DFT results

Task: estimate the r2SCAN on HSE06 geometries result for Al on Hf's site next to W on Hf's site in HfZrO4 in Pc (polar orthorhombic phase, Hf and Zr in alternate (001) planes, charge -2, spin 3/2, about C1 symmetry, nucleus: Zr with 7 O at 2.04 to 2.24 Å, 3.39 Å from the atom with the most spin) (remark: not checked against measurements).
Answer: quadrupole coupling eQVzz/h of ⁹¹Zr 15.9 MHz